Formula & Space group & Case & Functional & Net moment [μB/atom] \\
\hline
ScNb$_4$Fe$_5$ & P4/mmm, tetragonal & - & r2SCAN & 0.37 \\
Ca$_2$CrVO$_6$ & C2/m, monoclinic & in the unit cell of Ca$_2$CrTaO$_6$ & HSE06 & 0.30 \\
Ni$_8$Mg & I4/mmm, tetragonal & - & HISS & 0.74 \\
Mn$_5$Pb$_2$Al & I4/mmm, tetragonal & - & vdW-DF-cx & 1.64 \\